Computed values

- Ga dangling bond (backed by two As and one O) with Si in place of the Ga near the interface of Al2O3 on cation-terminated In0.5Ga0.5As(001), 0.4 Å into In0.5Ga0.5As from interface 1 (cation-terminated top (001) face of In0.5Ga0.5As, in contact with Al2O3): r²SCAN (remark: one site in one model; one charge is only metastable; a nearby site is lower; a lower state of another sort isn't counted; the same calculation in HSE06 missed its lab check) Et − Ev (0/-2), In0.5Ga0.5As 1.24 eV, Et − Ev (-1/-2), In0.5Ga0.5As 0.25 eV